Mn3Pd (space group Pm-3n), (210) surface; r²SCAN; work function 4.06 eV
NbSnTi2 (211) surface (space group P42/mmc, No. 131); r²SCAN; work function 3.86 eV
MgNi3Pd4 (space group P4/mmm), (113) surface; GGA-PBEsol; work function 4.72 eV
CrO6Y2Zr (112) surface (space group P21/c, No. 14); r²SCAN; work function 3.49 eV
LaLi2O6V2 (112) surface (space group P4/mmm, No. 123); r²SCAN; work function 2.92 eV
B2Ir11RhSc2Sn2 (102) surface (space group P4/mmm, No. 123); r²SCAN; work function 5.19 eV
O5Sc4 (130) surface (space group I4/m, No. 87); r²SCAN; work function 2.22 eV
ScNi4P2 (space group R-3m), (10-17) surface, no spin; r²SCAN; work function 4.65 eV
Cr4H10Mn5Tc (110) surface (space group P4/mmm, No. 123); r²SCAN; work function 4.23 eV
Al2Cr3Ti (10-12) surface (space group P-3m1, No. 164); r²SCAN; work function 3.94 eV
Ge2In2Te (102) surface (space group I41/amd, No. 141); r²SCAN+rVV10; work function 4.62 eV
Zr5C4Sb (space group P63/mmc), (0001) surface; r²SCAN; work function 5.32 eV